DFT results

| formula | space group | theory | result |
|---|---|---|---|
| Hf4AgZnN2 | P-6m2 | PBEsol | near-Fermi-level density of states (DOS, window half-width ≈ 0.2 eV) 0.503 states/eV per atom; G$_{VRH}$ 57.84 GPa; Hill-averaged Young's modulus 154.4 GPa; elastic stiffness coefficient c$_{11}$ 279.0 GPa; elastic stiffness coefficient c$_{12}$ 94.72 GPa; elastic stiffness coefficient c$_{13}$ 101.6 GPa |
| FeRh$_3$Al$_2$ | No. 123 | PBEsol | net spin moment 0.7 Bohr magnetons per atom |